Computed values

free-standing (100) slab of polar orthorhombic (Pca21) HfO2 with 6 cation layers, polar axis c, with 1 × (O replaced by NH) on each face per 25 Å² cell by r2SCAN+rVV10 (remark: not checked against measurements) → specific surface energy (mean of both faces, relative to the crystal and free NH3 and H2O at 0 K) 2.63 J/m², energy with respect to the bulk monoclinic (P21/c) phase and isolated NH3 and H2O molecules at 0 K 735.8 meV per cation, ΔE_bulk of the parent phase relative to the m-phase (P21/c) 44.8 meV per cation, reaction energy ΔE per replacement of O with NH on the pristine film, consuming NH3 and releasing H2O (negative if favourable) 1.013 eV
a free-standing (112) film of 8 cation layers cut from tetragonal (P42/nmc) ZrO2, indexed on a 3.6 × 3.6 × 5.2 Å cell, at -1.5% biaxial strain, bare by LDA on r2SCAN+rVV10 geometries (remark: not checked against measurements) → specific surface energy (mean of both faces, relative to the equally strained crystal) 1.82 J/m², ΔE vs. unstrained bulk m-phase (P21/c) 559.9 meV per cation, energy of the corresponding bulk at the same strain with respect to unstrained monoclinic (P21/c) bulk 49.8 meV per cation, abs. face-to-face vacuum-level offset 0.00 eV